| Compound | Case | Theory | Remark | C_Q (e²qQ/h) of ¹⁷O [MHz] |
|---|---|---|---|---|
| amorphous InGaZnO4 quenched at 3 K/ps | O atom (bonded to 1 In, 1 Ga and 1 Zn at 1.80 to 2.06 Å), defect-free, melt-quenched sample 5 | LAK on r2SCAN geometries | such values missed their lab check; a learned potential made the glass | 4.13 |